Within HSE06 (relaxed in HSE06), interstitial H in amorphous In-Zn-O with an In/Zn atomic ratio of 1/2 (156-atom cell, configuration 4, Fermi energy at the conduction band edge, ½H2 reference) (remark: a learned potential made the glass; not checked against measurements; includes a lasting rearrangement of the glass) is found to have a ΔEf of OH adjacent to two trapped electrons at its lowest-energy site (q = -1) of 0.31 eV.
Within LAK on r2SCAN geometries, an O atom (bonded to 3 In at 2.05 to 2.21 Å) in amorphous In-Ga-Zn oxide (In:Ga:Zn = 10:1:1) (defect-free, quenched sample 1) (remark: such values missed their lab check; a learned potential made the glass) is found to have a ¹⁷O C_Q of 5.12 MHz.